Calculated properties

compound; space group; case; method; remark; result
SrBiSe2F; -; germanium replacing bismuth in a sheet, substituted fraction x = 1/4; HISS; -; calculated E_gap (HOMO-LUMO) 0.000 eV
Ag-Cu compound Ag5Cu4; Fmm2; -; SCAN+rVV10; -; calculated band gap 0.00 eV
Ca-Au-In compound CaAu2In2; -; (100) film, thickness t ≈ 9 Å (ordered-cell indices), Ge substitution at the outermost In sites; hybrid DFT (HSE06); -; vacuum work function 3.91 eV
HoCr6Ge6 (holmium chromium germanide); P6/mmm; silicon replacing germanium (site 2 of 3), 5.56% Si doping; DFT (r2SCAN); -; "spin polarization ratio near the Fermi energy -10.67 %; M_tot per cell 10.69 μ_B; largest atomic spin magnetic moment 3.861 μ_B"
InBi; P4/nmm; Re substituting for In, 6.25% Re; hybrid DFT (HSE06); -; electronic density of states near the Fermi level (within about 0.4 eV) 0.368 states/eV per atom
Fe-Co-Al compound FeCo2Al8; Immm; neutral cobalt vacancy defect, 33 atoms per supercell; MVS; not the ground state; "electronic density of states near the Fermi level (within about 0.4 eV) 0.297 states/eV per atom; spin polarization ratio near the Fermi energy -0.20 %; M_tot per cell 4.155 μ_B; largest atomic spin magnetic moment 1.935 μ_B"
BaMnIrAs2 (barium manganese iridium arsenide); I-4m2; -; SevenNet-0 (machine-learned potential); not the ground state; lowest zone-centre optic mode frequency (negative when imaginary) 55.19 cm⁻¹
BaRuRhP2 (barium ruthenium rhodium phosphide); I-4m2; (100) surface plane, 4.0 Å thin film; hybrid DFT (HSE06); doubtful; electronic density of states near the Fermi level (within about 0.2 eV) 0.465 states/eV per atom
Pt2Au; P-3m1; (0001) surface, 7.0 Å film; r²SCAN+SOC; doubtful; electronic density of states near the Fermi level (within about 0.2 eV) 1.023 states/eV per atom
wurtzite CdO; P63mc; (11-20) surface, 14.5 Å film; DFT (LDA); -; CBM depth below vacuum 5.92 eV
Ti2Pt3S5Se5; P3m1; neutral sulfur antisite on the titanium site (next to 6 S), 45 atoms per supercell; v2-sregTM; -; electronic density of states near the Fermi level (within about 0.4 eV) 0.233 states/eV per atom
VSe (vanadium selenide); Cmcm; molybdenum replacing vanadium, substituted fraction x = 1/16; DFT (LDA); -; calculated E_gap (HOMO-LUMO) 0.000 eV